[DD-RSH-CAM] ullmannite-type BiIrSe, I dopant on a Se site (ISe) (remark: further charges may be stable): ε(1+/0) − Ev = 1.01 eV, Ec − ε(1+/0) = 0.00 eV
[r2SCAN+U] Ruddlesden–Popper Sr2FeO3F, (101) face, outermost layer a half layer of Fe2O2, subsurface OF, from the bulk band edges: E_vac − E_CBM = 1.75 eV
[r2SCAN] beta-Ag8SnSe6, (110) face, outermost layer Se, subsurface Ag, Ag and Ag, from the bulk band edges: ionization potential = 5.52 eV
[r2SCAN with HSE06 band edges] zinc-blende Ge0.5Si0.5, Cr dopant on a Ge site (CrGe), under the most favorable growth conditions for the defect: formation energy at the VBM for charge state 0 = 3.07 eV, formation energy at the VBM for charge state -1 = 3.75 eV, formation energy at the VBM for charge state -2 = 5.06 eV
[r2SCAN+rVV10 with HSE06 band edges] BaAgScSe3 (space group P2_1/m, no. 11), H at an interstitial site (H_i): 300 K emission peak width (FWHM) for capture of a CBM electron by the 0 charge state = 0.34 eV
[HSE06] spinel Sn3N4 (space group Fd-3m, no. 227), (211) face, outermost layer a half layer of Sn2N4, subsurface N, from the bulk band edges: E_vac − E_CBM = 5.14 eV
[r2SCAN with HSE06 band edges] Al3BC3 (space group P6_3cm, no. 185), C vacancy (VC), on the 6c site with fractional coordinates (0.33, 0, 0.02) (remark: further charges may be stable): no. of unpaired e⁻ (charge +2) = 0.00, no. of unpaired e⁻ (charge +1) = 1, no. of unpaired e⁻ (charge 0) = 0.00, no. of unpaired e⁻ (charge -1) = 1
[r2SCAN] Ba3MnN3 (space group P6_3/m, no. 176), (0001) face, outermost layer Ba3MnN3, subsurface Ba3MnN3: direction-averaged surface stress (tensile positive) = 0.6 N/m
[r2SCAN] Sc3Ni2Si3 (space group Cmcm, no. 63), (001) face, outermost layer ScSi, subsurface Sc and, on the other side, outermost layer Sc, subsurface Ni: surface energy averaged over both terminations = 1.60 J m⁻², mean tensile surface stress averaged over in-plane directions = 1.0 N/m
[r2SCAN] Sc0.233Y0.767S (space group Fm-3m, no. 225), chemically disordered alloy: E_f = -2.21 eV per atom
[r2SCAN+rVV10] BaYbI4 (space group P2/m, no. 10): exfoliation energy = 9.4 meV Å⁻², layer exfoliation energy (ΔE_exf) = 62 meV per atom, exfoliation energy from a more stable stacking = 9.9 meV Å⁻², ionization potential (IP) of the isolated layer = 3.74 eV
[r2SCAN] NaCuO (space group I4/mmm), neutral Na vacancy, Na-rich: unrelaxed E_form = 3.22 eV
[r2SCAN+rVV10] C14H16MnN2O6 (space group P21/c): electron affinity EEA of the free-standing monolayer = 1.86 eV, M_tot (monolayer) = 5 μB per formula unit, layer thickness z_max − z_min from atomic coordinates = 6.62 Å, bulk interlayer spacing = 5.55 Å, shortest interatomic distance between layers = 1.70 Å
[HSE06] Ge-I, Ga-vacancy complex (VGe–GaGe): association energy (energy cost of separating the pair) for p-type limit, EF = Ev = 0.71 eV, association energy (energy cost of separating the pair) for EF = Ev + Eg/2 = 0.33 eV, association energy (energy cost of separating the pair) for n-type limit, EF = Ec = -0.08 eV, association energy (energy cost of separating the pair) for neutral defects = 0.71 eV
[HSE06] Mg2ZnN2 (space group I4/mmm, no. 139), C dopant on a N site (CN): ε(3+/2+) − Ev = 0.24 eV, Ec − ε(3+/2+) = 1.09 eV, ε(0/1-) − Ev = 0.96 eV, Ec − ε(0/1-) = 0.37 eV
[r2SCAN] Ti8S3 (space group C2/m, no. 12), (20-1) face, outermost layer S, subsurface TiS: WF = 4.07 eV
[r2SCAN with HSE06 band edges] MgPd2PtO6 (space group Cmmm, no. 65), Mg self-interstitial (Mg_i), equilibrated with the crystal's decomposition phases (remark: further charges may be stable): formation energy at the VBM for charge state +2 = 3.61 eV, formation energy at the VBM for charge state +1 = 4.00 eV, formation energy at the VBM for charge state 0 = 4.47 eV
[r2SCAN+rVV10 with HSE06 band edges] HfS3 (space group P2_1/m, no. 11), P dopant on a S site (PS), site 2e, (x, y, z) = (0.03, 0.25, 0.83), μ limit with the lowest defect E_form: formation energy at the VBM for charge state +3 = 0.48 eV, formation energy at the VBM for charge state +2 = 0.69 eV, formation energy at the VBM for charge state +1 = 1.11 eV, formation energy at the VBM for charge state 0 = 2.13 eV, formation energy at the VBM for charge state -1 = 3.38 eV
[HSE06] Cu2SiSe3 (space group Cc, no. 9), (001) face, outermost layer a half layer of Se, subsurface 2 Cu, from the bulk band edges: ionization potential = 6.25 eV
[r2SCAN] Ni6ZnAl8 (space group R-3, no. 148), (10-11) face, outermost layer a half layer of Zn, subsurface Ni: change in distance of the outermost Zn atoms from the slab midplane on relaxation = -0.16 Å
[r2SCAN] face-centered cubic Pt, neutral Pt vacancy (VPt), Pt-rich conditions: formation enthalpy = 0.56 eV [measured: Pt (Fm-3m): vacancy formation energy 1.5 eV (approximate value)]
[r2SCAN+rVV10 with HSE06 band edges] Cs2Te3 (space group Cmc21), Br on Te's site, site 8b at 0.25 0.33 0.85, in the growth that favours it most: defect formation energy E^f for a mid-gap Fermi level = 0.53 eV
[HSE06] Ca4SiN4 (space group P2_1/c, no. 14), (100) face, outermost layer Ca, subsurface N, from the bulk band edges: ionization potential = 3.09 eV
[r2SCAN] Rb2Ag4S3 (space group C2/m, no. 12), electron self-trapping (remark: no self-trapped carrier was found): EST = 0.00 eV